r2SCAN+rVV10 gives the (210) facet of SrGa₂As₂ (#10) an ionization potential of 3.74 eV.

DFT (r2SCAN) gives the (221̄) facet of BiScO₄ (#15) an ionization potential of 6.26 eV.

r2SCAN+rVV10 gives the (010) facet of K₂Ag₂SnTe₄ (#42) an ionization potential of 3.71 eV.

r2SCAN+rVV10 gives the (010) facet of CsPrZnSe₃ (#63) (remark: 4f levels left out) an ionization potential of 3.41 eV.

DFT (r2SCAN) predicts that the (100) facet of Ca₅Sn₂As₆ (#55) has an ionization potential of 3.36 eV.

DFT (r2SCAN) predicts that the (100) facet of Na₃AsSe₃ (#198) has an ionization potential of 4.93 eV.

DFT (r2SCAN) predicts that the (010) facet of SrLaMnNbO₆ (#7) has an ionization potential of 4.41 eV.

r2SCAN+rVV10 gives the (100) facet of YSbSe₃ (#62) an ionization potential of 5.67 eV.

DFT (r2SCAN) predicts that the (101̄2) facet of BaAgP (#194) has an ionization potential of 3.05 eV.

r2SCAN+rVV10 predicts that the (112̄0) facet of HgIn₄As₄Se (#160) has an ionization potential of 5.24 eV.

DFT (r2SCAN) gives the (001) facet of barium thiosilicate (#62) an ionization potential of 4.73 eV.

r2SCAN+rVV10 gives the (010) facet of CuHgInTe₃ (#8) an ionization potential of 4.87 eV.

r2SCAN+rVV10 gives the (112̄0) facet of cesium hexafluorouranate(V) (#148) an ionization potential of 6.56 eV.

DFT (r2SCAN) gives the (100) surface of SrCaAl4O8 (P21) an ionization potential of 4.33 eV.

DFT (r2SCAN) predicts that the (100) surface of Sr4Cu2O7 (P21/c) has an ionization potential of 3.52 eV.

r2SCAN+U predicts that the (110) surface of Mg2MoO4 (P4122) has an ionization potential of 4.26 eV.